First-principles data

r2SCAN+U+rVV10 shifted to the HSE06 gap run on K2NiI2Br2 in Fmmm finished: birefringence at long wavelengths = 0.222, birefringence at 589 nm = 0.300